Relaxed structures from a DFT study of these cases:
- a Ga vacancy with added 3 H near the interface of amorphous Al2O3 on β-Ga2O3(-201)
- a Ga vacancy near the interface of amorphous Al2O3 on β-Ga2O3(-201)

They can include metastable forms and reference structures, such as a clean host or a free molecule. Learned potentials proposed many of the starting structures, and made any amorphous part.

A periodic cell (Al48Ga59O162, net moment 1 μB), relaxed in r2SCAN:
269
Lattice="10.5862 0 0 0.3246 10.5813 0 0 0 25.3893" pbc="T T T"
Al 0.454 9.933 0.035
Ga 5.962 8.681 0.13
Ga 3.671 6.66 0.225
Ga 7.822 0.144 0.427
Ga 9.873 2.25 0.352
Ga 1.686 4.231 0.459
O 3.377 4.856 0.813
O 5.444 6.94 0.78
O 7.606 9.069 1.025
O 0.982 2.66 1.08
O 0.393 5.509 1.072
O 4.761 9.956 1.106
O 9.588 0.464 1.174
O 3.881 1.913 1.246
O 6.202 4.017 1.168
O 8.383 6.128 1.164
O 6.652 1.435 1.264
O 2.602 7.698 1.283
O 10.486 8.49 1.307
O 1.845 10.428 1.315
O 8.801 3.385 1.396
Ga 6.454 5.882 2.023
Ga 4.34 3.761 2.091
Ga 2.076 1.6 2.24
Ga 8.688 8.022 2.191
Ga 3.209 9.276 2.177
Ga 1.036 7.19 2.257
Ga 5.069 0.79 2.432
Ga 7.272 2.892 2.495
Ga 9.38 4.942 2.485
Ga 10.843 10.111 2.638
O 4.937 5.309 3.119
O 2.757 3.216 3.154
O 7.117 7.359 3.15
O 3.317 0.386 3.303
O 5.509 2.516 3.344
O 9.892 6.713 3.261
O 7.673 4.628 3.366
O 2.075 6.023 3.416
O 4.294 8.184 3.407
O 1.489 8.832 3.415
O 9.256 9.445 3.449
O 0.628 1.077 3.485
O 6.465 10.249 3.508
O 8.336 1.754 3.598
O 10.524 3.917 3.564
Ga 3.784 6.494 3.952
Ga 5.989 8.532 4.024
Ga 1.658 4.357 4.078
Ga 7.8 0.094 4.175
Ga 10.015 2.258 4.171
Ga 9.756 6.882 5.14
Ga 3.196 0.524 5.166
Ga 5.393 2.63 5.21
Ga 7.58 4.755 5.222
Ga 1.382 8.957 5.268
O 4.904 0.939 5.728
O 9.287 5.2 5.734
O 0.86 7.268 5.724
O 3.082 9.427 5.737
O 7.09 3.068 5.758
O 3.675 6.602 5.848
O 4.229 3.836 5.913
O 1.495 4.489 5.938
O 6.422 5.961 5.919
O 8.609 8.063 5.94
O 5.867 8.711 5.903
O 7.696 0.254 6.01
O 2.059 1.722 5.956
O 9.88 2.387 6.012
O 10.789 10.175 5.972
Ga 4.869 5.372 6.913
Ga 4.097 8.345 6.936
Ga 0.513 1.125 7.013
Ga 8.12 2.018 7.038
Ga 2.687 3.25 6.971
Ga 10.302 4.132 7.008
Ga 1.907 6.24 6.954
Ga 7.066 7.485 6.955
Ga 9.25 9.583 7.014
Ga 6.276 10.473 6.995
O 5.293 7.107 7.938
O 2.532 7.78 7.935
O 9.331 0.771 8.02
O 6.552 1.444 8.012
O 0.93 2.902 8.011
O 8.737 3.573 8.02
O 3.13 5.018 7.952
O 0.368 5.661 8.027
O 7.465 9.224 8.006
O 4.72 9.875 8.008
O 1.568 0.04 8.192
O 3.747 2.189 8.176
O 5.894 4.328 8.21
O 8.096 6.41 8.193
O 10.3 8.501 8.197
Ga 3.237 0.523 8.772
Ga 5.414 2.648 8.801
Ga 7.583 4.758 8.817
Ga 9.775 6.855 8.812
Ga 1.407 8.942 8.842
Ga 3.008 5.129 9.809
Ga 5.218 7.241 9.791
Ga 9.228 0.895 9.894
Ga 0.787 3.054 9.889
Ga 7.355 9.381 9.888
O 4.117 8.679 10.276
O 0.323 1.371 10.436
O 2.509 3.478 10.385
O 1.622 6.266 10.36
O 6.871 7.68 10.406
O 9.039 9.81 10.443
O 4.631 5.651 10.454
O 5.867 0.015 10.627
O 3.154 0.712 10.606
O 8.055 2.119 10.634
O 1.17 9.189 10.617
O 5.308 2.808 10.653
O 10.214 4.259 10.651
O 7.452 4.894 10.674
O 9.623 6.972 10.657
Ga 1.384 0.201 11.63
Ga 6.497 1.547 11.649
Ga 3.524 2.424 11.668
Ga 8.671 3.663 11.668
Ga 5.701 4.539 11.726
Ga 7.89 6.646 11.72
Ga 10.174 8.716 11.675
Ga 4.616 10.054 11.682
Ga 0.218 5.818 11.768
O 1.981 1.835 12.624
O 8.506 8.195 12.637
O 4.77 1.216 12.725
O 6.933 3.3 12.746
O 4.13 3.967 12.664
O 6.325 6.075 12.708
O 2.995 9.789 12.667
O 10.736 10.268 12.698
O 1.315 4.695 12.828
O 9.075 5.378 12.798
O 0.48 7.427 12.827
O 5.672 8.906 12.796
O 7.52 0.47 12.862
O 9.707 2.593 12.864
O 3.473 6.836 12.855
Ga 9.236 0.895 13.344
Ga 0.831 3.017 13.379
Ga 2.977 5.203 13.439
Ga 5.114 7.273 13.438
Ga 7.353 9.358 13.386
Al 2.82 9.717 14.388
Al 4.684 1.207 14.516
Al 6.892 3.371 14.536
Al 9.143 5.471 14.614
Al 0.556 7.607 14.577
O 6.307 1.757 15.028
O 4.48 10.149 14.968
O 8.54 3.853 15.122
O 2.176 8.214 15.115
O 1.324 0.205 15.179
O 9.097 0.974 15.197
O 0.749 2.893 15.22
O 5.67 4.519 15.217
O 0.192 5.94 15.151
O 7.273 9.489 15.244
O 2.879 5.034 15.256
O 8.027 6.667 15.33
O 5.344 7.376 15.298
O 3.542 2.297 15.363
O 10.008 8.734 15.412
Al 6.433 6.069 15.906
Al 1.881 1.699 15.993
Al 7.339 0.647 16.083
Al 4.068 3.893 16.084
Al 5.58 9.045 16.148
Al 9.661 2.703 16.22
Al 10.532 10.333 16.151
Al 1.371 5.139 16.433
Al 8.476 8.282 16.411
Al 2.366 8.293 16.906
O 5.691 0.109 17.107
O 0.12 1.342 17.135
O 7.99 2.199 17.128
O 10.498 4.148 17.199
O 8.739 10.168 17.231
O 1.546 6.771 17.346
O 6.758 8.065 17.333
O 3.962 9.034 17.258
O 2.666 4.162 17.426
O 6.925 5.245 17.392
O 2.627 1.023 17.548
O 1.054 9.408 17.478
O 5.109 3.492 17.684
O 9.328 7.192 17.709
Al 4.114 0.126 17.911
Al 6.982 3.404 18.093
Al 1.11 0.4 18.268
Al 8.203 5.954 18.352
Al 7.755 0.531 18.743
Al 3.817 4.108 18.722
Al 0.359 7.436 18.654
Al 10.216 4.118 18.921
O 8.463 4.266 18.988
Al 6.614 8.273 19.098
O 6.632 1.914 19.209
O 10.704 5.769 19.558
O 4.36 0.443 19.669
O 4.162 5.56 19.664
O 7.477 6.816 19.718
O 2.065 7.903 19.665
O 4.908 8.339 19.712
O 7.529 9.641 19.699
O 9.115 0.69 19.883
O 0.446 2.889 19.886
O 10.263 8.627 19.914
O 1.122 0.181 19.951
O 3.477 2.943 20.012
Al 3.59 7.174 20.111
Al 5.197 2.067 20.292
Al 1.932 3.085 20.831
Al 4.407 9.712 20.798
Al 10.538 1.294 20.922
Al 1.22 9.117 20.88
Al 8.993 9.611 20.898
O 5.802 3.719 20.983
Al 5.015 5.3 21.342
Al 0.318 5.828 21.305
Al 7.971 6.496 21.389
O 1.657 4.674 21.682
O 9.23 5.246 21.836
O 4.071 6.866 21.801
O 2.901 9.446 21.775
O 8.627 8.04 21.929
O 10.574 10.252 21.916
O 5.369 1.477 21.99
O 1.56 1.831 21.963
O 0.86 7.354 21.998
O 6.394 6.242 22.073
O 5.536 9.316 22.087
O 9.472 2.21 22.221
O 8.121 10.572 22.308
Al 6.137 0.075 22.756
Al 5.596 3.139 22.777
O 4.28 4.415 22.777
Al 5.468 7.642 22.83
Al 8.877 3.743 22.895
Al 9.243 0.65 23.227
Al 2.64 4.765 23.186
O 7.185 3.704 23.499
Al 3.096 9.415 23.569
Al 1.732 1.722 23.692
Al 0.963 7.376 23.738
Al 8.614 8.273 23.694
O 6.904 7.956 23.993
O 3.049 0.535 24.112
O 2.053 3.409 24.159
O 2.18 6.146 24.209
O 9.853 7.029 24.244
O 4.257 8.161 24.19
O 1.513 8.958 24.258
O 0.225 1.028 24.353
O 5.27 2.416 24.42
O 9.75 4.14 24.4
O 9.402 9.721 24.393
O 6.192 10.494 24.508
O 8.253 1.661 24.671
Al 4.487 0.97 25.161
Al 6.82 2.88 25.162
Al 9.577 5.642 25.304

A periodic cell (Al48Ga59O162, net moment 1 μB), relaxed in r2SCAN:
269
Lattice="10.5862 0 0 0.3246 10.5813 0 0 0 25.3893" pbc="T T T"
Al 0.47 9.923 0.018
Ga 5.98 8.681 0.115
Ga 3.682 6.659 0.192
Ga 9.892 2.237 0.347
Ga 7.835 0.139 0.407
Ga 1.699 4.228 0.451
O 3.39 4.856 0.801
O 5.457 6.936 0.755
O 7.617 9.068 1.021
O 0.996 2.659 1.081
O 6.222 4.02 1.145
O 0.409 5.512 1.056
O 8.406 6.131 1.132
O 4.773 9.948 1.086
O 9.6 0.458 1.172
O 6.668 1.431 1.249
O 3.89 1.906 1.228
O 2.617 7.691 1.26
O 10.502 8.479 1.282
O 1.859 10.421 1.298
O 8.823 3.378 1.384
Ga 6.466 5.875 1.99
Ga 4.355 3.758 2.066
Ga 3.224 9.268 2.149
Ga 2.095 1.593 2.227
Ga 1.052 7.181 2.225
Ga 8.708 8.006 2.157
Ga 5.084 0.78 2.402
Ga 7.293 2.888 2.466
Ga 9.4 4.936 2.45
Ga 10.863 10.1 2.618
O 2.778 3.207 3.142
O 4.955 5.302 3.102
O 7.138 7.34 3.121
O 9.906 6.7 3.236
O 3.335 0.372 3.283
O 5.529 2.515 3.297
O 7.693 4.621 3.341
O 2.084 6.016 3.388
O 4.308 8.174 3.373
O 1.502 8.816 3.39
O 9.281 9.421 3.43
O 0.648 1.065 3.474
O 10.538 3.915 3.544
O 6.48 10.238 3.476
O 8.35 1.753 3.583
Ga 3.791 6.489 3.918
Ga 6.007 8.514 3.976
Ga 7.822 0.079 4.12
Ga 10.035 2.253 4.141
Ga 1.672 4.353 4.052
Ga 3.227 0.48 5.148
Ga 5.42 2.624 5.147
Ga 9.767 6.867 5.109
Ga 7.607 4.742 5.19
Ga 1.391 8.931 5.239
O 4.934 0.944 5.665
O 7.102 3.063 5.741
O 9.304 5.186 5.716
O 0.868 7.246 5.706
O 3.092 9.386 5.704
O 3.67 6.577 5.818
O 5.885 8.677 5.847
O 2.09 1.68 5.941
O 4.253 3.808 5.862
O 1.517 4.466 5.916
O 6.443 5.929 5.914
O 8.624 8.03 5.934
O 7.729 0.232 5.955
O 9.907 2.383 5.987
O 10.816 10.159 5.958
Ga 4.873 5.367 6.836
Ga 2.718 3.203 6.899
Ga 1.909 6.214 6.943
Ga 7.054 7.473 6.946
Ga 4.103 8.338 6.937
Ga 6.296 10.434 6.883
Ga 0.547 1.097 7.005
Ga 8.167 2.003 6.968
Ga 10.312 4.121 6.992
Ga 9.264 9.564 6.979
O 3.178 4.94 7.889
O 5.268 7.084 7.923
O 2.526 7.739 7.93
O 7.453 9.199 7.948
O 4.739 9.933 7.854
O 9.358 0.773 7.976
O 6.631 1.366 7.957
O 0.95 2.886 7.986
O 8.715 3.569 8
O 0.383 5.636 8.008
O 1.612 0.033 8.193
O 3.758 2.205 8.246
O 8.081 6.388 8.18
O 10.316 8.504 8.173
O 5.821 4.282 8.254
Ga 9.774 6.846 8.717
Ga 3.298 0.447 8.823
Ga 5.517 2.5 8.773
Ga 7.544 4.75 8.81
Ga 1.441 8.945 8.825
Ga 3.684 4.479 9.57
Ga 9.172 0.951 9.832
Ga 0.798 3.044 9.849
Ga 5.04 7.338 9.804
Ga 7.208 9.408 9.807
O 4.016 8.722 10.238
O 8.911 9.868 10.311
O 0.259 1.393 10.435
O 6.796 7.692 10.351
O 2.459 3.531 10.464
O 4.666 5.656 10.485
O 5.771 0.074 10.566
O 3.076 0.727 10.64
O 7.955 2.131 10.593
O 5.204 2.885 10.582
O 10.169 4.222 10.609
O 9.718 6.977 10.588
O 1.085 9.198 10.583
O 7.454 4.922 10.674
Ga 10.015 8.841 11.452
Ga 8.593 3.62 11.643
Ga 4.484 9.887 11.606
Ga 1.338 0.181 11.655
Ga 6.414 1.513 11.666
Ga 3.476 2.374 11.737
Ga 10.608 5.694 11.733
Ga 7.777 6.686 11.665
Ga 5.672 4.586 11.799
O 8.504 8.222 12.518
O 1.903 1.846 12.646
O 0.849 7.361 12.553
O 10.635 10.241 12.63
O 4.748 1.237 12.718
O 6.894 3.304 12.72
O 4.095 3.958 12.665
O 2.922 9.807 12.735
O 7.505 0.458 12.831
O 1.256 4.747 12.782
O 9.039 5.416 12.776
O 6.32 6.106 12.756
O 5.671 8.917 12.79
O 9.666 2.605 12.869
O 3.452 6.879 12.953
Ga 9.21 0.891 13.364
Ga 0.791 3.061 13.362
Ga 2.957 5.241 13.396
Ga 7.35 9.35 13.391
Ga 5.074 7.314 13.487
O 10.736 7.444 13.683
Al 4.668 1.169 14.504
Al 6.872 3.369 14.521
Al 2.76 9.676 14.469
Al 9.106 5.533 14.599
O 6.291 1.754 14.978
O 4.447 10.13 14.984
O 1.255 0.262 15.14
O 8.513 3.889 15.068
O 9.079 1.005 15.211
O 0.821 3.034 15.246
O 5.647 4.518 15.183
O 2.826 4.937 15.203
O 3.536 2.273 15.338
O 10.73 5.771 15.292
O 7.988 6.698 15.331
O 5.33 7.402 15.348
O 7.272 9.502 15.252
O 2.269 8.29 15.442
Al 0.68 7.487 15.54
O 9.984 8.736 15.7
Al 6.399 6.065 15.875
Al 1.884 1.692 15.969
Al 4.063 3.874 16.037
Al 7.263 0.692 16.133
Al 9.529 2.714 16.246
Al 1.259 4.655 16.234
Al 5.517 9.085 16.197
Al 10.515 10.397 16.24
Al 8.371 8.355 16.479
O 5.647 0.207 17.056
O 0.077 1.453 17.115
O 7.897 2.297 17.058
O 10.375 4.068 17.23
O 1.238 7.028 17.272
Al 2.379 8.455 17.331
O 8.655 10.276 17.294
O 2.574 4.134 17.409
O 6.825 5.26 17.389
O 6.714 8.157 17.378
O 4.014 9.151 17.399
O 1.064 9.648 17.536
O 2.61 1.142 17.564
O 5.031 3.501 17.644
O 9.16 7.177 17.757
Al 4.114 0.254 17.929
Al 6.898 3.411 18.084
Al 1.068 0.607 18.325
Al 8.071 5.933 18.385
Al 3.747 4.115 18.693
Al 10.722 7.391 18.669
Al 7.759 0.561 18.847
Al 10.136 4.103 18.947
O 8.38 4.272 19.009
Al 6.617 8.307 19.141
O 6.59 1.937 19.184
O 2.223 8.021 19.448
O 4.135 5.565 19.637
O 10.68 5.747 19.553
O 4.362 0.484 19.691
O 7.409 6.81 19.756
O 4.95 8.351 19.764
O 7.537 9.653 19.752
O 9.127 0.713 19.903
O 0.431 2.886 19.873
O 10.317 8.601 19.909
O 1.167 0.248 19.98
O 3.458 2.962 20.004
Al 3.631 7.197 20.099
Al 5.192 2.092 20.301
Al 1.916 3.078 20.829
Al 1.249 9.16 20.793
Al 4.411 9.734 20.793
Al 10.504 1.297 20.926
Al 9.054 9.622 20.878
O 5.797 3.736 20.976
Al 5.002 5.303 21.337
Al 0.311 5.822 21.302
Al 7.957 6.493 21.412
O 1.641 4.663 21.678
O 2.902 9.43 21.744
O 9.225 5.24 21.83
O 4.069 6.864 21.788
O 0.941 7.331 21.941
O 8.651 8.027 21.911
O 10.594 10.243 21.914
O 5.4 1.493 21.99
O 1.559 1.843 21.974
O 6.383 6.232 22.102
O 5.514 9.341 22.109
O 9.483 2.213 22.244
O 8.143 10.544 22.332
Al 6.158 0.08 22.752
Al 5.604 3.152 22.776
O 4.274 4.413 22.77
Al 5.472 7.65 22.824
Al 8.888 3.741 22.901
Al 9.258 0.649 23.225
Al 2.633 4.757 23.174
O 7.195 3.709 23.495
Al 3.109 9.415 23.538
Al 1.742 1.721 23.69
Al 0.993 7.382 23.684
Al 8.63 8.296 23.661
O 6.921 7.974 23.977
O 3.065 0.532 24.091
O 2.062 3.406 24.161
O 2.191 6.144 24.195
O 9.884 7.043 24.201
O 4.261 8.155 24.177
O 1.53 8.958 24.234
O 0.242 1.022 24.358
O 5.277 2.425 24.415
O 9.768 4.154 24.391
O 9.421 9.723 24.398
O 6.214 10.505 24.506
O 8.271 1.665 24.668
Al 4.497 0.971 25.139
Al 6.834 2.877 25.145
Al 9.607 5.666 25.271

A periodic cell (Al48Ga59O162, charge +1), relaxed in r2SCAN:
269
Lattice="10.5862 0 0 0.3246 10.5813 0 0 0 25.3893" pbc="T T T"
Al 0.468 9.922 0.014
Ga 5.982 8.68 0.116
Ga 3.683 6.658 0.188
Ga 9.893 2.237 0.344
Ga 7.835 0.137 0.408
Ga 1.699 4.226 0.444
O 3.389 4.856 0.797
O 5.457 6.937 0.757
O 7.616 9.068 1.024
O 0.997 2.659 1.08
O 6.224 4.019 1.145
O 0.409 5.511 1.055
O 8.408 6.133 1.135
O 4.773 9.946 1.084
O 9.6 0.457 1.17
O 6.67 1.429 1.249
O 3.891 1.904 1.225
O 2.62 7.689 1.259
O 10.502 8.478 1.283
O 1.86 10.419 1.296
O 8.829 3.377 1.388
Ga 6.469 5.877 1.988
Ga 4.357 3.758 2.061
Ga 3.228 9.266 2.144
Ga 2.098 1.591 2.221
Ga 1.054 7.179 2.22
Ga 8.71 8.006 2.159
Ga 5.09 0.778 2.394
Ga 9.404 4.936 2.447
Ga 7.297 2.887 2.462
Ga 10.867 10.099 2.615
O 2.783 3.206 3.143
O 4.96 5.301 3.105
O 7.141 7.338 3.129
O 9.912 6.699 3.24
O 3.341 0.371 3.28
O 5.534 2.513 3.296
O 7.699 4.619 3.346
O 2.087 6.023 3.396
O 4.31 8.178 3.381
O 1.508 8.816 3.391
O 9.287 9.418 3.436
O 0.653 1.063 3.476
O 6.479 10.241 3.487
O 8.35 1.754 3.59
O 10.538 3.919 3.552
Ga 3.797 6.491 3.916
Ga 1.675 4.355 4.041
Ga 6.01 8.515 3.981
Ga 7.827 0.077 4.12
Ga 10.037 2.252 4.133
Ga 3.241 0.478 5.138
Ga 5.436 2.62 5.14
Ga 9.786 6.866 5.109
Ga 7.627 4.737 5.189
Ga 1.411 8.93 5.236
O 4.938 0.95 5.684
O 9.316 5.192 5.735
O 0.88 7.251 5.723
O 3.105 9.392 5.72
O 7.112 3.064 5.752
O 3.693 6.581 5.826
O 2.11 1.677 5.948
O 4.282 3.812 5.868
O 1.53 4.469 5.912
O 5.897 8.672 5.86
O 7.739 0.223 5.962
O 9.917 2.381 5.986
O 6.488 5.925 5.956
O 8.649 8.024 5.957
O 10.834 10.15 5.967
Ga 4.898 5.37 6.839
Ga 2.734 3.214 6.874
Ga 1.933 6.219 6.941
Ga 4.125 8.34 6.941
Ga 6.306 10.429 6.881
Ga 0.559 1.097 6.991
Ga 8.178 2 6.961
Ga 10.329 4.121 6.987
Ga 7.089 7.47 6.967
Ga 9.286 9.557 6.983
O 3.196 4.946 7.88
O 5.296 7.083 7.942
O 2.548 7.743 7.943
O 4.755 9.935 7.883
O 9.366 0.767 7.972
O 6.646 1.358 7.969
O 0.962 2.883 7.979
O 8.734 3.565 8.013
O 0.421 5.621 8.028
O 7.457 9.19 7.956
O 1.618 0.048 8.204
O 10.335 8.515 8.213
O 3.769 2.249 8.268
O 5.856 4.294 8.271
O 8.14 6.419 8.262
Ga 3.305 0.483 8.799
Ga 5.547 2.516 8.764
Ga 7.58 4.765 8.818
Ga 9.855 6.843 8.764
Ga 1.472 8.954 8.838
Ga 3.66 4.449 9.553
Ga 9.158 0.946 9.813
Ga 0.781 3.032 9.828
Ga 5.049 7.302 9.812
Ga 7.179 9.386 9.797
O 4.008 8.657 10.286
O 8.877 9.868 10.305
O 0.233 1.4 10.441
O 6.808 7.672 10.4
O 2.432 3.53 10.478
O 4.65 5.617 10.486
O 5.746 0.04 10.576
O 3.069 0.715 10.629
O 7.919 2.103 10.585
O 5.205 2.863 10.588
O 10.121 4.191 10.599
O 1.085 9.233 10.597
O 7.458 4.935 10.706
O 9.993 7.008 10.672
Ga 9.99 8.889 11.426
Ga 8.55 3.574 11.616
Ga 4.476 9.877 11.596
Ga 1.334 0.185 11.653
Ga 6.381 1.485 11.659
Ga 3.459 2.346 11.719
Ga 10.598 5.6 11.739
Ga 5.653 4.549 11.779
Ga 7.715 6.673 11.762
O 1.888 1.828 12.646
O 1.442 7.395 12.597
O 8.546 8.194 12.559
O 10.593 10.279 12.599
O 4.729 1.227 12.718
O 6.881 3.308 12.725
O 4.086 3.918 12.669
O 2.932 9.808 12.749
O 7.47 0.436 12.827
O 1.225 4.693 12.775
O 9.034 5.492 12.805
O 6.219 6.095 12.782
O 5.657 8.894 12.798
O 9.62 2.611 12.872
O 3.388 6.794 12.876
Ga 9.16 0.896 13.367
Ga 0.752 3.006 13.373
Ga 2.923 5.132 13.397
Ga 7.342 9.329 13.399
Ga 5.004 7.336 13.506
O 0.959 8.029 13.579
Al 4.641 1.177 14.505
Al 6.839 3.375 14.529
Al 2.73 9.702 14.489
Al 9.068 5.53 14.628
O 6.266 1.757 14.976
O 4.425 10.139 14.992
O 1.219 0.278 15.137
O 8.486 3.892 15.072
O 9.053 1.01 15.207
O 0.794 3.054 15.244
O 5.612 4.523 15.187
O 2.809 4.961 15.2
O 10.731 5.841 15.166
O 3.501 2.283 15.333
O 7.941 6.701 15.322
O 5.266 7.399 15.346
O 7.25 9.495 15.25
Al 0.682 7.503 15.543
O 2.307 8.289 15.485
O 9.971 8.727 15.63
Al 6.354 6.072 15.89
Al 1.848 1.707 15.986
Al 7.238 0.695 16.134
Al 4.034 3.872 16.053
Al 9.506 2.722 16.248
Al 1.229 4.708 16.223
Al 5.483 9.094 16.209
Al 10.481 10.396 16.235
Al 8.35 8.354 16.46
O 5.632 0.207 17.058
O 0.058 1.465 17.11
O 7.878 2.292 17.056
O 10.347 4.115 17.203
O 1.202 7.002 17.255
O 8.653 10.261 17.271
O 2.556 4.149 17.393
O 6.798 5.255 17.389
O 6.685 8.144 17.363
Al 2.363 8.437 17.421
O 3.995 9.162 17.409
O 1.031 9.639 17.522
O 2.582 1.141 17.565
O 5.007 3.491 17.643
O 9.135 7.172 17.729
Al 4.094 0.265 17.936
Al 6.877 3.403 18.091
Al 1.037 0.601 18.326
Al 8.052 5.925 18.38
Al 3.726 4.116 18.694
Al 10.68 7.377 18.66
Al 7.751 0.557 18.844
Al 10.125 4.103 18.934
O 8.368 4.263 18.994
Al 6.606 8.302 19.134
O 6.579 1.928 19.18
O 2.235 8.015 19.389
O 10.66 5.747 19.544
O 4.127 5.566 19.625
O 4.349 0.488 19.692
O 7.406 6.81 19.748
O 7.534 9.646 19.735
O 0.425 2.882 19.849
O 4.943 8.354 19.759
O 9.127 0.707 19.885
O 10.311 8.591 19.898
O 1.158 0.233 19.975
O 3.442 2.962 19.998
Al 3.63 7.196 20.094
Al 5.181 2.092 20.303
Al 1.901 3.078 20.824
Al 1.227 9.16 20.808
Al 4.403 9.736 20.794
Al 10.495 1.293 20.924
Al 9.042 9.617 20.876
O 5.787 3.735 20.964
Al 4.993 5.301 21.333
Al 0.298 5.823 21.298
Al 7.949 6.491 21.41
O 1.628 4.663 21.668
O 2.89 9.415 21.732
O 9.217 5.239 21.823
O 4.059 6.861 21.78
O 0.939 7.338 21.923
O 8.645 8.026 21.905
O 10.582 10.236 21.906
O 5.392 1.492 21.988
O 1.542 1.839 21.963
O 6.373 6.232 22.095
O 5.504 9.34 22.108
O 9.474 2.21 22.235
O 8.134 10.546 22.32
Al 6.151 0.08 22.752
Al 5.596 3.151 22.774
O 4.265 4.409 22.76
Al 5.465 7.648 22.824
Al 8.882 3.738 22.898
Al 9.246 0.65 23.225
Al 2.625 4.754 23.167
O 7.188 3.707 23.489
Al 3.106 9.409 23.533
Al 1.736 1.717 23.682
Al 0.99 7.381 23.675
Al 8.626 8.293 23.659
O 6.916 7.972 23.973
O 3.06 0.528 24.08
O 2.055 3.402 24.152
O 2.182 6.14 24.186
O 9.882 7.04 24.191
O 4.254 8.147 24.173
O 1.525 8.956 24.226
O 0.236 1.019 24.352
O 5.271 2.423 24.412
O 9.762 4.153 24.388
O 9.414 9.722 24.394
O 6.211 10.503 24.505
O 8.268 1.665 24.665
Al 4.491 0.969 25.133
Al 6.829 2.876 25.141
Al 9.606 5.666 25.268
